First-principles data

Compound	Space group	Case	Method	Calculated smallest direct gap [eV]
C14H12N2S4	P-1, triclinic	at 2 GPa	M06	2.298